Calculated properties

AlCuNd (P-62m, no. 189) was studied in r2SCAN, where its C11 equals 107 GPa, its C12 equals 49.7 GPa, its C13 equals 64.8 GPa, its C33 equals 119 GPa and its C44 equals 51.2 GPa.